First-principles data

| Crystal | Method | Result |
|---|---|---|
| gas-phase formation of TiBrCl3 and HCl from TiCl4 and HBr by protonolysis | ωB97X-D3(BJ) | activation entropy at 298 K and 1 bar (from separated reactants, singlet path) -125.8 J/(mol K); zero-point contribution to the activation enthalpy (from separated reactants, singlet path) -2.8 kJ/mol |
| addition reaction Nb((CH3)3CN)(N(CH3)2)3(g) + N2H4(g) → Nb((CH3)3CNH)(N(CH3)2)3(NH2NH)(g) | ωB97X-D3(BJ) | activation entropy at 298 K and 1 bar (from separated reactants, singlet path) -172.4 J/(mol K); zero-point contribution to the activation enthalpy (from separated reactants, singlet path) -7.0 kJ/mol |
| TiF4 + SiCl(CH3)3 → TiClF3 + SiF(CH3)3 (gas-phase ligand exchange) | ωB97X-D3(BJ) | activation entropy at 298 K and 1 bar (from separated reactants, singlet path) -167.5 J/(mol K); zero-point contribution to the activation enthalpy (from separated reactants, singlet path) 3.6 kJ/mol |
| gas-phase reaction Hf(N(CH3)2)4 + N2H4 → Hf(N(CH3)2)3(NH2NH) + HN(CH3)2 | ωB97X-D3(BJ) | activation entropy at 298 K and 1 bar (from separated reactants, singlet path) -202.2 J/(mol K); zero-point contribution to the activation enthalpy (from separated reactants, singlet path) -0.2 kJ/mol |
| gas-phase formation of MoO2(SiHCl2)I and HI from MoO2I2 and SiH2Cl2 by silylation | ωB97X-D3(BJ) | activation entropy at 298 K and 1 bar (from separated reactants, singlet path) -163.9 J/(mol K); zero-point contribution to the activation enthalpy (from separated reactants, singlet path) -6.5 kJ/mol |
| the gas-phase ligand exchange GeH3CH3 + Al(CH3)3 → GeH2(CH3)2 + AlH(CH3)2 | ωB97X-D3(BJ) | activation entropy at 298 K and 1 bar (from separated reactants, singlet path) -171.8 J/(mol K); zero-point contribution to the activation enthalpy (from separated reactants, singlet path) 10.0 kJ/mol |
| gas-phase ligand exchange MoH2(EtCp)2 + Zn(C2H5)2 → MoH(C2H5)(EtCp)2 + ZnH(C2H5) | ωB97X-D3(BJ) | activation entropy at 298 K and 1 bar (from separated reactants, singlet path) -200.0 J/(mol K); zero-point contribution to the activation enthalpy (from separated reactants, singlet path) -2.2 kJ/mol |
| the gas-phase abstraction SnCl4 + GeH3 → SnCl3 + GeH3Cl | ωB97X-D3(BJ) | activation entropy at 298 K and 1 bar (from separated reactants, doublet path) -111.2 J/(mol K); zero-point contribution to the activation enthalpy (from separated reactants, doublet path) 1.6 kJ/mol |
| the gas-phase abstraction TiF4 + GeH3 → TiF3 + GeH3F | ωB97X-D3(BJ) | activation entropy at 298 K and 1 bar (from separated reactants, doublet path) -132.3 J/(mol K); zero-point contribution to the activation enthalpy (from separated reactants, doublet path) 5.6 kJ/mol |
| gas-phase abstraction Pt(MeCp)(CH3)3 + O → Pt(cyclo[C(CH2)CHCHCHCH])(CH3)3 + OH | ωB97X-D3(BJ) | activation entropy at 298 K and 1 bar (from separated reactants, triplet path) -125.0 J/(mol K); zero-point contribution to the activation enthalpy (from separated reactants, triplet path) -13.1 kJ/mol |
| gas-phase formation of Hf(SiCl3)F3 and HF from HfF4 and SiHCl3 by silylation | ωB97X-D3(BJ) | activation entropy at 298 K and 1 bar (from separated reactants, singlet path) -149.1 J/(mol K); zero-point contribution to the activation enthalpy (from separated reactants, singlet path) -1.5 kJ/mol |
| gas-phase formation of Ti(OH)4 and HI from Ti(OH)3I and H2O by protonolysis | ωB97X-D3(BJ) | activation entropy at 298 K and 1 bar (from separated reactants, singlet path) -151.4 J/(mol K); zero-point contribution to the activation enthalpy (from separated reactants, singlet path) -6.4 kJ/mol |